Computed values

trigonal Hf3Ti2VN6 [No. 156], v_Ti^{0} defect (site 2 of 2), 48-atom cell, from the pure elements; TM (remark: doubtful: it includes the strain energy of another functional's geometry); formation energy 3.5 eV
orthorhombic Sc2Mn3Cd4 [No. 69]; HSE06; formation energy -0.1 eV/atom
BaAl2S4 [I422], (100) surface, 7.7 Å film; BEEF-vdW; ionization potential 6.6 eV
trigonal K6O2Se (11-20) surface [No. 162], 6.9 Å film; PBEsol; calculated smallest direct gap 0.902 eV